We ran r²SCAN+rVV10 on Ag1 Sr1 Te3 Y1(001) (space group Cmcm) (terminated by a half layer of SrAgTe, with Te beneath) and found that its calculated energy gap at the surface is 0.88 eV.
When P1 Ru1 Se1(010) (space group P2_1/c) (PSe-terminated, with Ru beneath) is calculated with r²SCAN, the calculated energy gap at the surface is 0.16 eV.